| formula | symmetry | functional | result |
|---|---|---|---|
| Ti5VAu2 | P-4m2 | r2SCAN | Au quadrupolar coupling constant C_Q (absolute value) 50.1 MHz; highest Au NQR frequency 25.5 MHz |
| Li2AuCd2 | C2/m | r2SCAN | Au quadrupolar coupling constant C_Q (absolute value) 124 MHz; highest Au NQR frequency 61.8 MHz |
| CeIr2B2C | I4/mmm | r2SCAN | B quadrupolar coupling constant C_Q (absolute value) 1.14 MHz; highest B NQR frequency 0.568 MHz; electric field gradient V_zz at C -2.57 ×10²¹ V/m²; electric field gradient asymmetry η at the carbon nucleus 0.03 |
| Zr4IrSi | P4/mcc | r2SCAN | Ir quadrupolar coupling constant C_Q (absolute value) 579 MHz; highest Ir NQR frequency 289 MHz |
| Ca2Ag3Au4 | Fmmm | r2SCAN | Au quadrupolar coupling constant C_Q (absolute value) 253 MHz; highest Au NQR frequency 127 MHz |
| Ca5Pd2Au | I4/mcm | r2SCAN | Au quadrupolar coupling constant C_Q (absolute value) 181 MHz; highest Au NQR frequency 90.5 MHz |
| NbMoRhPt | Pmmm | r2SCAN | Mo quadrupolar coupling constant C_Q (absolute value) 0.888 MHz; highest Mo NQR frequency 0.253 MHz; electric field gradient asymmetry η at the rhodium nucleus 0.74; electric field gradient V_zz at Pt -3.72 ×10²¹ V/m²; electric field gradient asymmetry η at the platinum nucleus 0.83 |
| SrIrPtGe2 | P4/nmm | r2SCAN | Ir quadrupolar coupling constant C_Q (absolute value) 161 MHz; highest Ir NQR frequency 80.6 MHz; electric field gradient V_zz at Pt -8.50 ×10²¹ V/m²; electric field gradient asymmetry η at the platinum nucleus 0.00 |